{"compound": "aqueous conversion of [AsCl2(OH)2]⁻ (seesaw, singlet) to [AsOCl2]⁻ (trigonal pyramidal, singlet)", "system": "atom balance closed with H2O(liq)", "method": "ωB97M-V/SMD//B3LYP-D4 with no outer waters", "remark": "not checked against measurements", "ΔG° at 25 °C [kJ mol⁻¹]": 18.0}
{"compound": "anatase TiO2 with 2 In for Ti and 2 interstitial H in 8 formula units", "system": "lowest arrangement found, stress-free, space group P1", "method": "r2SCAN+rVV10", "remark": "not checked against measurements", "shortest crystallographic axis length [Å]": 3.781, "second-largest lattice parameter [Å]": 3.799, "max(a, b, c) [Å]": 10.196, "V/Z [Å^3]": 36.61, "max. displacement from ideal site [Å]": 0.98}
{"compound": "L10 PtZn", "method": "DFT (r2SCAN)", "remark": "not checked against measurements", "total Fermi surface area, summed over both spins [Å⁻²]": 28.6, "vF (Fermi-surface average) [×10⁵ m/s]": 12.7, "electronic density of states at the Fermi energy, N(EF) [states/(eV atom)]": 0.209}
{"compound": "a free-standing (001) film of 12 cation layers cut from polar orthorhombic (Pca21) HfO2", "system": "polar axis c, with 2 H2O taken up on each face and 1 × (H⁺ taken off on the positive face and H⁺ added on the negative face) per 26 Å² cell", "method": "PBEsol on r2SCAN+rVV10 geometries", "remark": "not checked against measurements; rough, as the bare film leaves this phase", "ΔE per cell for H₂O uptake by the bare film (ΔE < 0 is favorable) [eV]": -6.389}
{"compound": "the aqueous cleavage of the Ti-O bond of Ti(OH)2F-OTi(OH)3 (a cluster model of TiO2) by OH⁻", "system": "3 further explicit waters, etchant at 1 mol/L, hydrolysis", "method": "ωB97M-V/SMD//B3LYP-D4", "remark": "this method missed its lab check; the metal has fewer neighbors than in many solids, so may react far more easily than its film; the metal may hold too few waters; ωB97M-V's barriers on metals are below measured ones; forms with a further bridge, which can be much lower, were left out", "ΔG‡(25 °C, largest rise from reactants or any earlier minimum) [kJ mol⁻¹]": 41.0, "log₁₀(k_TST/s⁻¹) per bond (25 °C, [etchant] = 1 M)": 5.6}
{"compound": "transition state in the aqueous cleavage of the In-N bond of In(OH)F(H2O)-NHIn(OH)2(H2O) (a cluster model of InN) by acid hydrolysis with H3O⁺", "system": "3 further explicit waters, etchant at 1 mol/L, hydrolysis; at this point: In-N breaks and 2 H transfers", "method": "ωB97M-V/SMD//B3LYP-D4", "Wiberg bond order between the central In and the leaving N": 0.10, "IAO charge on the central In atom [e]": 1.64, "IAO atomic charge on the departing N atom [e]": -1.01}
{"compound": "wurtzite-type GaN substituted with zinc on 6.25% of the cation sites and compensating nitrogen vacancies on 2.08% of the nitrogen sites", "system": "unstressed, disorder represented by a single Ga₄₅Zn₃N₄₇ quasirandom cell", "method": "hybrid DFT (HSE06)", "remark": "this method missed its lab check", "theoretical band gap (counting any defect levels) [eV]": 2.07}
{"compound": "a-InGaO (In:Ga = 3:1)", "system": "O atom (bonded to 3 In and 1 Ga; 2.55 Å from the defect) at interstitial H (charge -1; as H on metal; nearest metals In at 1.8 Å, In at 2.0 Å, Ga at 2.4 Å, In at 2.9 Å and In at 3.5 Å)", "method": "HSE06 on r2SCAN geometries", "remark": "such values missed their lab check; a learned potential made the glass; usually not the lowest form at this charge; includes a lasting rearrangement of the glass; the sign means little, as η is near 1", "C_Q (e²qQ/h) of ¹⁷O [MHz]": -4.08}
{"compound": "amorphous In-Ga-Zn-O (In:Ga:Zn = 1:1:2)", "system": "O atom (bonded to 1 In, 1 Ga and 1 Zn; 1.58 Å from the defect) at interstitial H (charge +1; as a hydroxyl; nearest metals In at 2.5 Å, Zn at 2.5 Å, In at 2.7 Å, In at 2.7 Å and Zn at 2.7 Å)", "method": "DFT (r2SCAN)", "remark": "such values missed their lab check; a learned potential made the glass", "C_Q (e²qQ/h) of ¹⁷O [MHz]": -3.31, "quadrupolar asymmetry parameter ηQ": 0.84}
{"compound": "Ir(100) slab with a single Cl-for-Ir substitution at 1.8 Å depth", "method": "rev-vdW-DF2", "remark": "this method missed its lab check on pure metals; the real surface reconstructs, unlike this one; metastable, as the impurity lies over 1 eV lower away from the site", "incorporation energy of Cl in place of Ir (Cl supplied by gaseous HCl minus ½ H₂, displaced atom going to crystalline Ir) [eV]": 5.06, "ΔE_seg (this site minus the equivalent site at 3.8 Å depth) [eV]": 0.20}
{"compound": "pristine TiN(100)", "system": "reaction [C2H3O2]* + Hf(NMe2)4 → NMe2* + [C2H3O2]Hf(NMe2)3* (Hf(NMe2)4 = tetrakis(dimethylamido)hafnium) at a full inhibitor layer of acetic acid (bound by AcOH → C2H3O2* + ½ H2; 5.6 per nm²), 1.78 nm² surface unit cell, gas-phase pressure of 10 Pa", "method": "transition-state theory on optB88-vdW//r2SCAN+rVV10", "remark": "not checked against measurements; from a constrained structure, not a true saddle; its electronic state is in doubt; the final products' energy is unknown; with estimated vibrations", "log₁₀ of the net reaction rate per surface site (s⁻¹) at 150 °C, side reactions ignored": -39.1, "log₁₀ of the net reaction rate per surface site (s⁻¹) at 250 °C, side reactions ignored": -33.1, "log₁₀ of the net reaction rate per surface site (s⁻¹) at 350 °C, side reactions ignored": -29.0}
{"compound": "appearance of I⁺ from gaseous SnBrI under electron impact (co-products: SnBr + 2 e⁻)", "method": "PBE0-D3(BJ)//ωB97X-D3(BJ)", "remark": "not checked against measurements", "thermochemical reaction threshold ΔE(0 K) [eV]": 13.09}
{"compound": "α-aluminum oxide", "system": "P-on-O substitution (PO), overall spin moment 0 μB when the defect charge is +7, 1 μB when it is +6", "method": "DFT (r2SCAN)", "remark": "it has rearranged away from the named sites; one charge is never the lowest (negative U); the same atoms are lower as another defect; an unsure charge correction; such values missed their lab check", "lattice relaxation energy in charge state +7, starting from the relaxed structure of charge state +6 [eV]": 1.82, "electron–phonon coupling strength (Huang–Rhys factor) in charge state +7, from the geometry of charge state +6": 33, "energy of the effective phonon mode at charge +7, 1D configuration coordinate for the +7/+6 transition [meV]": 49, "lattice relaxation energy in charge state +6, starting from the relaxed structure of charge state +7 [eV]": 1.63, "electron–phonon coupling strength (Huang–Rhys factor) in charge state +6, from the geometry of charge state +7": 31, "energy of the effective phonon mode at charge +6, 1D configuration coordinate for the +7/+6 transition [meV]": 45}
{"compound": "gaseous ZnEt2(PMe3)", "system": "name: diethyl(trimethylphosphine)zinc", "method": "ωB97M-V without VV10//ωB97X-D3(BJ)", "μ_tot [D]": 4.17}
{"compound": "W in place of one Al atom in the top plane of the Al/Sc-terminated Al3Sc(111) surface", "method": "rev-vdW-DF2", "perpendicular height of tungsten measured from the outermost atoms of the clean surface [Å]": -0.29, "shift of W from its lattice site [Å]": 0.31, "W–Al nearest-neighbour distance [Å]": 2.75, "W–Sc nearest-neighbour distance [Å]": 2.79, "Bader charge of the tungsten atom [e]": -1.68, "maximum atomic displacement d_max in the host [Å]": 0.16}
{"compound": "hydroxylated wurtzite ZnO(0001), with 5.6 bridging OH per nm²", "system": "surface O atom (bonded to H and 2 Zn; donating an H bond to O; 0.1 Å above the adsorbate-free surface's top heavy atom) beside intact adsorbed MeOH, coverage 0.92 per nm²", "method": "HSE06 ΔSCF on r2SCAN+rVV10 geometries", "remark": "the slab has an unscreened polarization field; the slab's own field lowers the top's lines by roughly 0.2 eV against the substrate's; a bond of the surface opens", "O 1s core-electron binding energy (CEBE) from the adsorbate-free substrate's vacuum level on a scale anchored to one measured line [eV]": 533.86, "ΔBE(O 1s) vs. the substrate peak [eV]": 0.75}
{"compound": "amorphous SiO₂ with a free OH density of 1.4 nm⁻²", "system": "etch step (*O)3Si(OH) + HF(g) + HF(g) → (*O)3SiF + HF(g) + H2O(g) (HF replacing OH, with a second HF as the proton's relay), four-coordinate Si site, Si-O = 1.62/1.63/1.65/1.66 Å in the initial state, 1.62 Å bond dissociates, 1.45 nm² periodic cell", "method": "HSE06-D3(BJ)//r2SCAN+rVV10", "remark": "not checked against measurements; one patch of a glass that a learned potential made; one site of one small amorphous model; the surface is metastable, as it has a lower form", "co-adsorption energy of the two reactant molecules (negative if bound) [eV]": -1.27, "ΔE_rxn with reactants and products at infinite separation [eV]": -0.36, "energy change on forming the adsorbed products from the separated reactants [eV]": -0.83, "E_des (both gaseous products together) [eV]": 0.47}
{"compound": "amorphous InGaZnO4", "system": "O atom (neighbours Ga at 1.86 Å (which has 3 O), In at 2.10 Å (6 O), In at 2.25 Å (6 O); 2.81 Å from the defect) at interstitial H (charge -1; as H on metal; nearest metals Ga at 1.6 Å, Zn at 2.9 Å, Ga at 3.2 Å, In at 3.2 Å and Ga at 3.3 Å)", "method": "r2SCAN ΔSCF", "remark": "not checked against measurements; a learned potential made the glass; usually not the lowest form at this charge; without the cell's charged background, about 0.2 eV higher per unit of positive charge", "oxygen 1s core-level binding energy minus its mean value in the film without defects [eV]": -0.62}
{"compound": "tellurium–rhenium neutral-atom pair in isolation", "system": "lowest-energy spin-unrestricted solution found", "method": "scalar-relativistic ωB97M-V", "remark": "unlike r2SCAN's", "net number of unpaired electrons at 0.5 Å": 3, "net number of unpaired electrons at 1.8 Å": 3, "net number of unpaired electrons at 2 Å": 3}
{"compound": "tetragonal (P42/nmc) Hf₀.₅Zr₀.₅O₂:Ca with Ca at a cation-site fraction of 3.12% and compensating V_O at an O-site fraction of 1.56%", "system": "in-plane lattice fixed to the polar phase's (001) plane at -2% biaxial strain, most stable orientation of this phase, one Zr₁₆Hf₁₅CaO₆₃ special quasirandom structure", "method": "DFT (LDA)", "remark": "not checked against measurements", "shortest pseudocubic lattice parameter [Å]": 4.901, "intermediate axis length of the pseudocubic unit cell [Å]": 5.095, "largest pseudocubic lattice parameter [Å]": 5.120}
{"compound": "the gas-phase dissociation GaMe(Me-amd) → GaMe + Me-amd", "system": "Me-amd: N,N'-dimethylacetamidinato", "method": "r2SCAN-D4//ωB97X-D3(BJ)", "remark": "not checked against measurements", "ΔE_diss(0 K) [eV]": 2.34}
{"compound": "amorphous In-Ga-Zn-O (In:Ga:Zn = 4:2:3)", "system": "H atom (neighbours Zn at 1.75 Å (which has 3 O), In at 1.96 Å (3 O); nearest O at 2.61 and 2.67 Å) at an O vacancy holding one H (charge 0; as H on metal; the missing O was bonded to 2 In and 1 Zn; nearest metals In at 1.8 Å, Zn at 2.0 Å, In at 2.2 Å, In at 3.5 Å and Ga at 3.5 Å)", "method": "DFT (r2SCAN)", "remark": "a learned potential made the glass; it may ionize in a larger cell; this form is never the stable one in HSE06", "s-projected atomic spin population (PAW sphere) [electrons]": 0.097}
{"compound": "gas-phase reaction MoOF4 + Si(OH)(CH3)(OSiH3)2 → Mo(OSi(CH3)(OSiH3)2)(OH)F4", "system": "second reactant: a molecular model of a silanol beside a methyl; surface modeled: a low-k organosilicate", "method": "r2SCAN-D4//ωB97X-D3(BJ)", "remark": "not checked against measurements", "ΔHr(T = 298 K) [kJ mol⁻¹]": -14.5}
{"compound": "O diffusion along the Σ13 (510)[001] symmetric tilt grain boundary in bcc Mo", "method": "DFT-PBEsol", "remark": "the same calculation in r2SCAN missed its lab check; the saddle lies below the minimum in this method, so it's no true barrier", "activation energy difference relative to bulk diffusion, along the easiest direction [eV]": 0.67, "difference between grain-boundary and bulk activation energies plus segregation energy (lowest-barrier direction) [eV]": -1.93}
{"compound": "Al3Ir", "space_group": "P63/mmc", "system": "Al-Ir divacancy", "method": "RPBE", "remark": "the same calculation in r2SCAN missed its lab check on diffusion in compounds; a lower path may exist; may not be converged with the cell's size; the crystal distorts easily, so it may depend on the cell", "migration barrier along c [eV]": 3.01, "diffusion barrier along [001] with the lowest metastable state along the pathway as the energy zero [eV]": 2.90}
{"compound": "a (110) superlattice of rutile TiO2 and ZrO2", "system": "1 and 1 cation planes in turn, stress-free, space group Pc, the ideal rutile cell's axes a ≤ b, single domain at 0 K and fixed strain", "method": "DFT-PBEsol", "remark": "the same calculation in r2SCAN+rVV10 missed its lab check; the cell is polar, so this may be a frozen ferroelectric's response; undoped rutile TiO2 comes out much too soft", "mean static dielectric constant ε0": 61.7, "out-of-plane static dielectric constant": 54.0, "static dielectric constant along a": 43.2, "b-axis static k value": 43.2, "c-axis static dielectric constant": 98.7}
{"compound": "zinc blende Ge₀.₅Si₀.₅", "space_group": "F4̄3m", "system": "vanadium-on-Si substitution, ordered configuration, -1 charge state, 2 unpaired spins, carrier scattering excluded, defect density 1e20 cm⁻³", "method": "PBEsol (partly with r2SCAN force constants) + T-matrix and Boltzmann transport", "remark": "the same calculation in r2SCAN missed its lab check on dopants that give free carriers; leaves out scattering by the defect's spin or reorientation; from a small supercell, whose images affect the defect strongly; the real, disordered material conducts heat much less well", "phonon thermal conductivity at 200 K [W/m·K]": 61.2, "phonon thermal conductivity at 400 K [W/m·K]": 34.8, "phonon thermal conductivity at 600 K [W/m·K]": 25.4}
{"compound": "the Si adatom on Hf/Si-terminated FeB-type HfSi(001)", "system": "ideal cut, lowest-energy termination", "method": "RPBE", "remark": "the same calculation in r2SCAN missed its lab check on pure metals' adatoms; a lower path may exist; this ideal face wouldn't be stable in equilibrium", "energy barrier to migration at right angles to [010] [eV]": 1.67}
{"compound": "helium–mercury neutral-atom pair in isolation", "system": "lowest electronic state found, relative to the separated-atom limit", "method": "scalar-relativistic Hartree-Fock", "remark": "not checked against measurements", "E_int at R = 0.8 Å [eV]": 60.57, "E_int at R = 0.9 Å [eV]": 39.68, "E_int at R = 1 Å [eV]": 26.45, "E_int at R = 1.1 Å [eV]": 17.93, "E_int at R = 1.2 Å [eV]": 12.38, "E_int at R = 1.3 Å [eV]": 8.717}
{"compound": "bare AlN(10-10)", "system": "etch step CHF3(g) → CF2 (near the surface, with no covalent bond to it) + F (on 1 Al) + H (on 1 N) (CHF3 breaking its C-F bond), 0.93 nm² cell", "method": "r2SCAN+rVV10", "remark": "charges from the smooth valence density", "sum of the Bader charges of the atoms from the gas phase at the TS [e]": -0.19, "total Bader charge Q of the gas-derived atoms in the adsorbed-product structure [e]": -0.41}
{"compound": "reaction Al(CH3CH(CH2)CH3)2(Cp)* → Al(CH3CH(CH2)CH3)2* + (Cp)* on Al-terminated Al3Ti(110)", "method": "r2SCAN+rVV10//rev-vdW-DF2", "remark": "the same calculation in rev-vdW-DF2 missed its lab check", "activation energy from the adsorbed reactant [eV]": 0.31, "energy of the activated complex relative to the reactant in the gas phase [eV]": -0.54}
{"compound": "hydroxylated anatase TiO₂(001) with 4.7 μ1-OH per nm²", "system": "1.28 nm² slab cell", "method": "r2SCAN+rVV10", "vacuum-referenced VBM of the slab's upper half [eV]": -7.97, "LUMO energy of the top half of the slab with respect to the vacuum level [eV]": -5.15}